Simulation summary

tetragonal Nb5 Se2 (#139), substitutional Ta on the Nb site (TaNb) (8-fold site), 1-in-25 replacement; rVV10; DOS within ~0.4 eV of E$_F$: 0.768 states/eV per atom
SrAuP (Immm), (100) surface, 4.3 Å film; HSE06; ionization potential (IP): 3.9 eV